Computed values

When NbLaBa2O6 (C2/m) is calculated with RPBE (remark: doubtful), the hole conductivity effective mass (directional harmonic mean) is 1.579 m_e.

When Zn2CdS2Te (P3m1) (-1% biaxial strain in the (11-20) plane) is calculated with DFT-PBEsol, the relative change in the (11-20) interplanar spacing is 1.033 %.

We ran DFT-PBEsol on InAl5As3P3 (P1) (+3.6% uniaxial strain along [100], other dimensions held) and found that its average distance from each atom to its closest neighbor is 2.429 angstrom, its shortest bond length from In to its first coordination sphere is 2.549 angstrom and its d_max from In to its first coordination shell is 2.644 angstrom.

When Ni4MnCo2Fe (P-4m2) is calculated with DFT-PBE, the mean density of states in a window of roughly ±0.2 eV centred on EF is 0.889 states/eV per atom, the spin polarization near the Fermi level is -21.60 % and the maximum site-projected spin moment is 3.266 Bohr magnetons.